Calculated properties

We ran PBE+D3(BJ) on ordered HfSe<sub>1.2</sub>Te<sub>0.8</sub> (P3m1) and found that its compression modulus is 33 GPa.
When Sb4SeTe5 (P2/m) is calculated with PET-OMat-S+D3(BJ) (machine-learned potential), the compression modulus is 28 GPa.
We ran PET-OMat-S (machine-learned potential) on Nb2WCo9 (R3m) and found that its compression modulus is 222 GPa.
When PbSn<sub>2</sub>Sr (P4/mmm) is calculated with MACE-MPA-0 (machine-learned potential), the compression modulus is 35 GPa.